First-principles data

AgPt₆Ni (P4/mmm, tetragonal) / DFT (r2SCAN) / E_f -0.04 eV/atom